## ScMoB2 [Amm2], neutral Mo vacancy, 28-atom cell
HSE12+SOC results
electronic DOS in a window of about ±0.4 eV centered on the Fermi energy: 0.298 states/eV per atom

## Hf2Mo3Si [P63/mmc], Zr substituting for Hf, 25% Zr
GGA-PBEsol results
electronic DOS in a window of about ±0.4 eV centered on the Fermi energy: 0.698 states/eV per atom

## Au1 Ir27 Rh4 [Cmmm, No. 65]
TM results
electronic DOS in a window of about ±0.4 eV centered on the Fermi energy: 0.995 states/eV per atom

## CaRh2P2 [I4/mmm], Pt substituting for Rh, 1 in 10
r2SCAN meta-GGA results
electronic DOS in a window of about ±0.4 eV centered on the Fermi energy: 0.491 states/eV per atom

## P5 Sc1 Y4 [I4/m, No. 87]
GGA-PBEsol results
electronic DOS in a window of about ±0.4 eV centered on the Fermi energy: 0.128 states/eV per atom

## Ag7 Cu1 [P4/mmm, No. 123], neutral B in an interstitial position, 32-atom supercell
r2SCAN+SOC results
electronic DOS in a window of about ±0.4 eV centered on the Fermi energy: 0.268 states/eV per atom

## Y4Zn3Ga [R-3m], neutral Y vacancy (next to 1 Ga and 7 Zn), 32-atom cell
OFR2 results
electronic DOS in a window of about ±0.4 eV centered on the Fermi energy: 0.790 states/eV per atom

## gamma′-TaCo3, Sb atom occupying a Co lattice site, on 1 of 24 sublattice sites
vdW-DF-cx results
electronic DOS in a window of about ±0.4 eV centered on the Fermi energy: 0.927 states/eV per atom

## Cr3 Ta4 [Cmmm, No. 65], Nb atom occupying a Ta lattice site (15-fold site), on 1 of 16 sublattice sites
r2SCAN+SOC results
electronic DOS in a window of about ±0.4 eV centered on the Fermi energy: 0.781 states/eV per atom

## Hf3NbC4 [Cmmm], neutral Hf vacancy (site 1 of 2), 32-atom cell
r2SCAN+SOC results
remark: doubtful: the cell's symmetry or starting geometry may have kept it from a lower structure
electronic DOS in a window of about ±0.4 eV centered on the Fermi energy: 0.207 states/eV per atom

## Hf1 Ni1 Ti1 Zr1 [I4/mmm, No. 139]
LAK results
electronic DOS in a window of about ±0.4 eV centered on the Fermi energy: 1.067 states/eV per atom

## Ba3 O7 Ru2 [I4/mmm, No. 139]
rVV10 results
electronic DOS in a window of about ±0.4 eV centered on the Fermi energy: 0.400 states/eV per atom
spin polarization ratio near the Fermi energy: -33.61 %
highest spin magnetic moment among all atomic sites: 1.406 μ_B

## Hf1 Pt4 Se9 Te1 [P3m1, No. 156]
BEEF-vdW results
electronic DOS in a window of about ±0.4 eV centered on the Fermi energy: 0.253 states/eV per atom

## Sr2RuNbO6 [Fm-3m], Pd substituting for Ru, 1 in 4
rSCAN results
electronic DOS in a window of about ±0.4 eV centered on the Fermi energy: 0.263 states/eV per atom

## Co2 Sn3 Y3 [P-1, No. 2], Pb atom occupying a Sn lattice site (3-fold site), on 1 of 12 sublattice sites
v2-sregTM results
electronic DOS in a window of about ±0.4 eV centered on the Fermi energy: 0.671 states/eV per atom

## As2 Yb1 Zn2 [P-3m1, No. 164], neutral Yb vacancy, 30-atom supercell
r2SCAN meta-GGA results
remark: doubtful
electronic DOS in a window of about ±0.4 eV centered on the Fermi energy: 2.474 states/eV per atom